Ba4Ti6Si4O25 (space group C2/m) was studied in r2SCAN+U, where its shear modulus equals 56 GPa and its Young's modulus equals 146 GPa.